1. BaSi6ON8 (Imm2): r2SCAN, static, by perturbation theory static-limit second-order nonlinear coefficient d for identical polarisations at the optimum orientation 1.43 pm/V, zero-frequency second-order non-linear optical coefficient d of the powder 0.82 pm/V